Q: What does DFT (r2SCAN) give for interstitial H in Ti4TaN5 (I4/m)?
A: The binding energy of a single interstitial H atom is -2.23 eV, the ΔV on adding one H atom is 3.1 Å³ and the change in total cell magnetisation on addition of one hydrogen atom is 0.00 Bohr magnetons.

Q: What does DFT (r2SCAN) give for the (215) surface plane of W₄V (I4/mmm)?
A: The WF is 4.2 eV.